Simulation summary

| Formula | Space group | Case | Functional | Remark | Result |
|---|---|---|---|---|---|
| an As vacancy near the interface of pseudomorphic In0.5Ga0.5As on InP(001) | - | 6.6 Å into the In0.5Ga0.5As from interface 1, at a site bonded to 2 Ga + 2 In | HSE06 | one site in one model; one charge is only metastable; this method missed its lab check | vertical charge transition level above the In0.5Ga0.5As VBM (charge +1 → 0) 1.21 eV; reorganisation energy released in charge state 0 after vertical charge transition from +1 0.42 eV; vertical charge transition level above the In0.5Ga0.5As VBM (charge 0 → +1) 0.37 eV; reorganisation energy released in charge state +1 after vertical charge transition from 0 0.41 eV; ΔQ (+1/0) 6.0 amu^½ Å |
| zinc-blende indium(III) phosphide | F-43m, No. 216 | P–P complex (P_In–P_In), charge +2, atom: P with 4 P at 2.23 to 2.26 Å, part of the defect | r2SCAN ΔSCF | such values missed their lab check, which had only other elements; one k-point can split like atoms by about 0.3 eV | P 2p BE shift vs. pristine crystal 3.08 eV; initial-state contribution to the P 2p core-level shift relative to the perfect crystal 2.97 eV; final-state contribution to the P 2p core-level shift relative to the perfect crystal 0.11 eV |